Simulation summary

ensemble Monte Carlo (on r2SCAN's valleys corrected by HSE06) run on orthorhombic calcium titanate (Pnma, no. 62), bands: hse06, direction: fastest, kelvin: 300, field: 100, length: 50 (remark: with imaginary phonons left out) finished: electron drift velocity under an applied field of 100 kV/cm = 0.52 10⁷ cm/s, average energy per electron in an electric field of 100 kV/cm = 0.049 eV, electron ⟨v⟩ over the first 50 nm travelled at F = 100 kV/cm = 0.50 10⁷ cm/s, μ_e along the field (Monte Carlo) = 77 cm² V⁻¹ s⁻¹